{"compound": "O vacancy in low-density a-InGaZnO4 (density 5.24 g/cm³)", "system": "168-atom cell, configuration 4", "method": "DD-PBE0 + transition-state theory with r2SCAN prefactors", "remark": "a learned potential made the glass; not checked against measurements", "activation energy of the defect's diffusivity at charge +2, 100 to 400 °C [eV]": 1.78, "common logarithm of the pre-exponential diffusion constant D₀ in cm² s⁻¹, charge state +2, 100 to 400 °C": -2.6}
{"compound": "H interstitial in amorphous In-Zn-O (In:Zn = 5:1)", "system": "174-atom cell, configuration 2", "method": "r2SCAN + transition-state theory", "remark": "a learned potential made the glass; the activation energy is too high, to judge by measurements", "activation energy of the defect's diffusivity at charge +1, 100 to 400 °C [eV]": 0.94, "common logarithm of the pre-exponential diffusion constant D₀ in cm² s⁻¹, charge state +1, 100 to 400 °C": -1.9}
{"compound": "an O vacancy in amorphous In-Ga oxide (In:Ga = 1:1)", "system": "mean over samples", "method": "HSE06 + transition-state theory with r2SCAN prefactors", "remark": "a learned potential made the glass; not checked against measurements", "activation energy of the defect's diffusivity at charge +2, 100 to 400 °C [eV]": 1.39}
{"compound": "interstitial H in amorphous In-Ga-Zn-O with an In:Ga:Zn atomic ratio of 10:1:1", "system": "sample-averaged value", "method": "DD-PBE0 + transition-state theory with r2SCAN prefactors", "remark": "a learned potential made the glass; the activation energy is too high, to judge by measurements", "activation energy of the defect's diffusivity at charge +1, 100 to 400 °C [eV]": 1.43}
{"compound": "an O vacancy in amorphous In-Ga-Zn oxide (In:Ga:Zn = 1:1:4)", "system": "156-atom sample no. 2", "method": "HSE06 + transition-state theory with r2SCAN prefactors", "remark": "a learned potential made the glass; not checked against measurements; corrected for the glass's own relaxation", "activation energy of the defect's diffusivity at charge +2, 100 to 400 °C [eV]": 1.51, "common logarithm of the pre-exponential diffusion constant D₀ in cm² s⁻¹, charge state +2, 100 to 400 °C": 0.7}
{"compound": "interstitial H in amorphous In-Ga-Zn-O with an In:Ga:Zn atomic ratio of 1:1:2", "system": "162-atom cell, configuration 1", "method": "HSE06 + transition-state theory with r2SCAN prefactors", "remark": "a learned potential made the glass; the activation energy is too high, to judge by measurements", "activation energy of the defect's diffusivity at charge +1, 100 to 400 °C [eV]": 1.20, "common logarithm of the pre-exponential diffusion constant D₀ in cm² s⁻¹, charge state +1, 100 to 400 °C": -1.6}
{"compound": "oxygen vacancy in amorphous In–Ga–Zn–O (In:Ga:Zn = 5:1:3)", "system": "168-atom cell, configuration 3", "method": "HSE06 + transition-state theory with r2SCAN prefactors", "remark": "a learned potential made the glass; not checked against measurements", "activation energy of the defect's diffusivity at charge +2, 100 to 400 °C [eV]": 1.61, "common logarithm of the pre-exponential diffusion constant D₀ in cm² s⁻¹, charge state +2, 100 to 400 °C": -0.3}
{"compound": "interstitial H in amorphous In-Ga-Zn-O with an In:Ga:Zn atomic ratio of 4:1:1", "system": "174-atom cell, configuration 1", "method": "r2SCAN + transition-state theory", "remark": "a learned potential made the glass; the activation energy is too high, to judge by measurements", "activation energy of the defect's diffusivity at charge +1, 100 to 400 °C [eV]": 1.43, "common logarithm of the pre-exponential diffusion constant D₀ in cm² s⁻¹, charge state +1, 100 to 400 °C": -1.4}
{"compound": "interstitial H in amorphous Ga2O3", "system": "180-atom sample no. 8", "method": "DD-PBE0 + transition-state theory with r2SCAN prefactors", "remark": "a learned potential made the glass; the activation energy is too high, to judge by measurements", "activation energy of the defect's diffusivity at charge +1, 100 to 400 °C [eV]": 1.28, "common logarithm of the pre-exponential diffusion constant D₀ in cm² s⁻¹, charge state +1, 100 to 400 °C": -1.9}
{"compound": "interstitial H in amorphous In-Ga-Zn-O with an In:Ga:Zn atomic ratio of 5:1:6", "system": "sample-averaged value", "method": "DD-PBE0 + transition-state theory with r2SCAN prefactors", "remark": "a learned potential made the glass; the activation energy is too high, to judge by measurements", "activation energy of the defect's diffusivity at charge +1, 100 to 400 °C [eV]": 1.07}
{"compound": "interstitial H in amorphous In-Ga-Zn-O with an In:Ga:Zn atomic ratio of 3:2:1", "system": "174-atom cell, configuration 2", "method": "DD-PBE0 + transition-state theory with r2SCAN prefactors", "remark": "a learned potential made the glass; the activation energy is too high, to judge by measurements", "activation energy of the defect's diffusivity at charge +1, 100 to 400 °C [eV]": 1.02, "common logarithm of the pre-exponential diffusion constant D₀ in cm² s⁻¹, charge state +1, 100 to 400 °C": -1.8}
{"compound": "interstitial H in amorphous In-Ga-Zn-O with an In:Ga:Zn atomic ratio of 2:3:1", "system": "sample-averaged value", "method": "HSE06 + transition-state theory with r2SCAN prefactors", "remark": "a learned potential made the glass; the activation energy is too high, to judge by measurements", "activation energy of the defect's diffusivity at charge +1, 100 to 400 °C [eV]": 1.32}